First-principles data

r2SCAN+SOC gives the (10-10) face of hexagonal Ba5 Ca1 (No. 189) (19.1 Å film) (remark: doubtful: the cells may differ in a second way, such as a distortion that only some of them made, so their differences needn't come from the stated change) a work function of 2.3 eV.
HSEsol gives monoclinic Hg1 Mg2 S3 Se1 Zn1 (No. 8) a computed band gap of 2.5 eV.
LDA predicts that Co$_{Mg}$ in orthorhombic magnesium aluminate (MgAl$_2$O$_4$) (No. 63) (1 in 6) has a net spin moment of the cell of 3 μB and a largest spin moment on one atom of 2.605 μB.
EAM (force field) gives the (110) face of tetragonal Mg1 Pt1 Zr2 (No. 99) (7.0 Å film) a surface energy of 1.4 J/m2.
PBEsol+SOC gives the (010) face of monoclinic Cl1 H2 Ho1 O2 (No. 11) (3.6 Å film) an electron affinity of 5.1 eV.
LDA predicts that neutral Ag$_{i}$ in orthorhombic Ag11 Cu1 Sb1 Sn3 (No. 25) (32-atom cell) has a density of states within about 0.4 eV of the Fermi level of 0.254 states/eV per atom.
vdW-DF-C09 gives the (100) surface of HfNb2Si2 (P4/mbm) (13.6 Å film) (remark: doubtful: it includes the strain energy of another functional's geometry) a surface energy of 3.1 J/m2.
r2SCAN gives neutral Y$_{Nb}$ in triclinic C3 Nb2 Y2 (No. 2) (35-atom cell) a density of states within about 0.4 eV of the Fermi level of 0.410 states/eV per atom.
PBEsol predicts that Ge substituting for Sb (site 1 of 8) in In3Ga4AlSb8 (Pm) (1 in 16) has a substitution energy of 0.5 eV.
optB88-vdW predicts that Cd substituting for Zn (site 1 of 3) in Cu6Zn3Sn3S8Se4 (Cm) (1 in 6) (remark: doubtful: it includes the strain energy of another functional's geometry) has a substitution energy of 0.3 eV.
HISS+SOC gives the (001) surface of CuPbAsO4 (P-1) (15.0 Å film) an electron affinity of 4.7 eV.
HLE17 gives the (110) face of orthorhombic Ba1 Ir1 P1 (No. 64) (9.1 Å film) (remark: doubtful) a density of states within about 0.2 eV of the Fermi level of 0.392 states/eV per atom.
HSE06 gives the (001) surface of Tl2ReCl2Br4 (C2/m) (11.8 Å film) (remark: not the ground state) a surface energy of 0.0 J/m2.
r2SCAN+rVV10 predicts that As$_{O}$ in alpha-silver aluminate (1 in 14) has a net spin moment of the cell of 1 μB and a largest spin moment on one atom of 0.334 μB.
r2SCAN gives a neutral Al vacancy in CrAl (P4/nmm) (32-atom cell) a mean outward shift of the defect site's first shell of neighbours of -0.028 Å and a largest shift of a host atom of 0.122 Å.
r2SCAN+D3(BJ)-ATM predicts that hexagonal Cs1 S2 Yb1 (No. 194) has a density of states within about 0.4 eV of the Fermi level of 2.602 states/eV per atom.
HSE06 gives the (100) face of monoclinic Ag1 La1 Se3 Sr1 (No. 11) (15.3 Å film) a computed band gap of 2.0 eV.
r2SCAN predicts that the (100) face of tetragonal Ge3 N4 O3 Y2 (No. 113) (3.9 Å film) has a computed smallest direct gap of 2.211 eV.
r2SCAN+rVV10 predicts that the (11-20) face of rhombohedral calcium stannate (CaSnO$_3$) (No. 148) (5.5 Å film) has a surface energy of 1.4 J/m2.
PBEsol+DMFT gives tetragonal Al5 Co1 Rh4 (No. 123) a computed band gap of 0.0 eV.
r2SCAN-L predicts that tetragonal La2 Ni2 Sn1 (No. 127) (remark: doubtful: it includes the strain energy of another functional's geometry) has a formation energy of -0.5 eV/atom.
HSE06 gives the (010) face of monoclinic F6 In1 Ti1 Tl1 (No. 8) (6.0 Å film) an electron affinity of 2.6 eV.
HSE06+D3(BJ) gives neutral Va$_{Pt}$ (site 1 of 5) in trigonal Pt5 Se7 Te3 (No. 156) (45-atom cell, from the pure elements) (remark: doubtful: it includes the strain energy of another functional's geometry) a formation energy of 2.9 eV.
PET-OMat-S+D3(BJ) (machine-learned potential) gives hexagonal Ba1 Br3 I3 Pb2 (No. 174) a bulk modulus of 34 GPa.